Computed values

AuPd2Cs2 (space group R-3m) by r2SCAN (remark: the magnetic order is undecided) => maximum on-site magnetic moment 0.01 Bohr magnetons, net magnetization 0.01 T, absolute value of the spin polarization at EF 9 %
MnCa2N3 (space group Cmce) by r2SCAN => maximum on-site magnetic moment 1.27 Bohr magnetons, net magnetization 0.00 T, energetic preference for ferromagnetism over the lowest-lying alternative ordering -36 meV per magnetic atom